{"compound": "non-crystalline In2O3", "system": "O atom (of a hydroxyl; neighbours In at 2.18 Å (which has 5 O), In at 2.20 Å (6 O), In at 2.25 Å (5 O); H at 0.972 Å; 0.97 Å from the defect) at interstitial H (charge +1; as a hydroxyl; nearest metals In at 2.6 Å, In at 2.6 Å, In at 2.7 Å, In at 3.1 Å and In at 3.3 Å)", "method": "r2SCAN with a full core hole", "remark": "such values missed their lab check; a learned potential made the glass", "O K-edge XAS onset shift vs. the same atom in the defect-free structure [eV]": 2.34, "centre-of-gravity shift of the O K-edge absorption spectrum with respect to the same atom in the defect-free cell [eV]": 1.03}
{"compound": "a-InGaO (In:Ga = 1:5)", "system": "O atom (bonded to 3 Ga; 3.99 Å from the defect) at an O vacancy holding one H (charge +1; as H on metal; the missing O was bonded to 3 Ga; nearest metals Ga at 1.8 Å, Ga at 1.8 Å, Ga at 2.2 Å, Ga at 3.5 Å and Ga at 3.9 Å)", "method": "HSE06 on r2SCAN geometries", "remark": "such values missed their lab check; a learned potential made the glass", "¹⁷O quadrupolar coupling constant C_Q [MHz]": 5.24}
{"compound": "corundum (aluminum(III) oxide)", "system": "Be-for-Al substitution (BeAl), charge state -1, off-center Be, free-carrier scattering neglected, defect concentration 1×10²⁰ cm⁻³", "method": "HSE06 (partly with r2SCAN force constants) + T-matrix and Boltzmann transport", "remark": "the same calculation in r2SCAN missed its lab check on dopants that give free carriers; the defect's scattering is probably a little low", "in-plane (⊥ c) lattice thermal conductivity at 300 K [W/m·K]": 32.7, "κph(300 K) along c [W/m·K]": 32.8}
{"compound": "OH-covered β-Ga2O3(010) with 5.8 terminal OH nm⁻² and 5.8 bridging OH nm⁻²", "system": "band of the bend of OH bonded to two Ga (the 3rd highest in wavenumber of 6 such; 2 modes per cell), computational cell 1.4 nm² in area", "method": "rev-vdW-DF2", "remark": "such values missed their lab check in r2SCAN+rVV10", "intensity-weighted centroid of the harmonic frequencies [1/cm]": 1091}
{"compound": "H–Si(100)(2×1) with one Si–H bond per dimer atom", "system": "band of the Si-H stretch of SiH bonded to three Si (2 modes per cell) at the reacting site before the step Si-H* + HfBr4 → Si-HfBr3* + HBr, computational cell 1.2 nm² in area", "method": "DFT-PBEsol", "remark": "not checked against measurements; rough, from few k-points", "infrared intensity per cell, sum of the two in-plane polarizations [km/mol]": 38}
{"compound": "gas-phase reaction CH3F → CH2F + H", "method": "r2SCAN-D4//PBE0-D3(BJ)", "remark": "not checked against measurements", "molar reaction enthalpy at 298 K [kJ mol⁻¹]": 400.1}
{"compound": "OH adsorbed on amorphous HfO2 with 6.7 OH per nm²", "system": "not dissociated, surface concentration 0.84E14 cm-2", "method": "rev-vdW-DF2//r2SCAN+rVV10", "remark": "not checked against measurements; one small patch, and a learned potential made the glass", "binding energy to the surface (negative if bound) [eV]": -1.70}
{"compound": "conversion of adsorbed Al(CH3)2Cl and adsorbed RuCl2(CO)3 into adsorbed Al(CH3)2Cl2 and adsorbed RuCl(CO)3 on Al-terminated RuAl(100)", "method": "optB88-vdW//rev-vdW-DF2", "remark": "the same calculation in rev-vdW-DF2 missed its lab check; close to its periodic image, so may depend on the cell's size; no saddle, as the path falls straight to the products", "energy of the highest point on the proposed path relative to the reactants adsorbed separately [eV]": 0.14}